Calculated properties

Task: estimate the PW91 result for Na4MgAu [I422] (remark: doubtful: it includes the strain energy of another functional's geometry).
Answer: E_form -0.15 eV per atom

Task: estimate the LAK result for In₄NPSb₂ [R3m] (remark: doubtful: it includes the strain energy of another functional's geometry).
Answer: E_form -0.02 eV per atom